Calculated properties

## CaF2 (Fm-3m), Na on Ca's site, charge -1, atom: Ca with 8 F at 2.30 to 2.38 Å, 3.8 Å from the defect
HSE06 ΔSCF on r2SCAN geometries results
remark: such values missed their lab check, which had only other elements
Ca 2p binding energy shift with respect to the pristine bulk: -0.55 eV